{"compound": "Ni2Cu3", "space_group": "C2/m", "method": "DFT (PBE)", "minimum first-shell coordination distance d_min of Cu [Å]": 2.516, "longest Cu bond length in the first coordination shell [Å]": 2.553}
{"compound": "CuGaBr4", "space_group": "C2/m", "method": "PBE+D3(BJ)", "minimum first-shell coordination distance d_min of Cu [Å]": 2.632, "longest Cu bond length in the first coordination shell [Å]": 2.649}
{"compound": "Ni2Cu5", "space_group": "C2/m", "method": "DFT (PBEsol)", "minimum first-shell coordination distance d_min of Cu [Å]": 2.471, "longest Cu bond length in the first coordination shell [Å]": 2.522}
{"compound": "Cu4Zn4AsP3", "space_group": "P-43m", "system": "+3% (001) biaxial strain, out-of-plane dimension fixed", "method": "DFT (PBE)", "remark": "doubtful", "minimum first-shell coordination distance d_min of Cu [Å]": 2.471}
{"compound": "W3MoIr2Cu2", "space_group": "Pm", "method": "DFT (r2SCAN)", "minimum first-shell coordination distance d_min of Cu [Å]": 2.677, "longest Cu bond length in the first coordination shell [Å]": 2.822}
{"compound": "Ti3CuAl2", "space_group": "P2/m", "method": "DFT (PBEsol)", "minimum first-shell coordination distance d_min of Cu [Å]": 2.735, "longest Cu bond length in the first coordination shell [Å]": 2.858}
{"compound": "InCu7O4", "space_group": "C2/m", "method": "DFT (PBEsol)", "minimum first-shell coordination distance d_min of Cu [Å]": 1.814, "longest Cu bond length in the first coordination shell [Å]": 1.843}